compound & symmetry & system & method & remark & bulk modulus [GPa] \\
\hline
CuHg2AlSe4 & No. 121 & - & PET-OMat-S (machine-learned potential) & - & 51 \\
HfTiSi2O8 & I-4m2 & - & r2SCAN meta-GGA & - & 240 \\
SrAuP & No. 187 & - & PET-MAD-S 1.6 (machine-learned potential) & - & 64 \\
Ga2B3P5 & Imm2 & - & PET-OMAD-S (machine-learned potential) & - & 121 \\
Ti7GaN2 & No. 225 & - & SevenNet-0 (machine-learned potential) & - & 124 \\
ZrNbTiN3 & No. 164 & - & SevenNet-l3i5 (machine-learned potential) & - & 270 \\
InAl4Sb5 & No. 82 & - & DFT (PBEsol) & - & 51 \\
Sc2SbSe & No. 160 & - & DFT (PBEsol) & - & 76 \\
Co3PdN & Pm-3m & - & DFT (PBEsol) & - & 245 \\
NaPSe2 & No. 166 & - & PET-OMat-S (machine-learned potential) & - & 41 \\
Mg4S2SeTe & No. 12 & - & PET-OMat-S (machine-learned potential) & - & 59 \\
CsLiCdTeSe & No. 20 & - & SOGGA & - & 22 \\
HfTiCN & No. 109 & - & PET-MAD-S 1.6 (machine-learned potential) & - & 229 \\
SrCdSi & No. 194 & - & PET-OMat-S (machine-learned potential) & - & 40 \\
LaAgSeTe & R-3m & - & SevenNet-l3i5 (machine-learned potential) & - & 45 \\
Al4P3N & No. 215 & - & WC & - & 104 \\
Ga3AlAs2Sb2 & No. 160 & - & GAM & - & 45 \\
YLuH4 & No. 123 & superlattice with a 1 + 1 repeat & HSE06 hybrid DFT & - & 90 \\
Al3PAs2 & No. 156 & - & DFT (PBEsol) & - & 77 \\
ZnZr2Ti & No. 123 & - & DFT (PBEsol) & doubtful: it relaxed to a cell whose proportions differ from the given one's by over 8% & 108 \\
Rb3LuBr6 & No. 148 & - & HISS & - & 12 \\
Ca3Al4Ga2 & No. 189 & - & MACE-MPA-0 (machine-learned potential) & - & 48 \\
InGaAl2Sb4 & No. 111 & - & DFT (PBEsol) & - & 51 \\
Sn5C3 & No. 160 & - & DFT (PBEsol) & - & 64 \\
Nb8Cr & I4/mmm & - & SevenNet-0 (machine-learned potential) & - & 172 \\
LaAuSi & No. 51 & - & PET-OMAD-S (machine-learned potential) & - & 89 \\
PtMnSe4 & No. 10 & - & rVV10 & not the ground state & 45 \\
LaYSe3 & No. 43 & - & DFT (PBEsol) & - & 39 \\
Ti6HfAl & P-6m2 & - & PET-MAD-S 1.6 (machine-learned potential) & - & 103 \\
Mg3CdGe8 & No. 166 & - & DFT (PBEsol) & - & 55 \\
TiZn2Si & No. 123 & - & DFT-LDA & - & 141 \\
V4As2CN & No. 164 & - & PET-OMAD-S (machine-learned potential) & - & 203 \\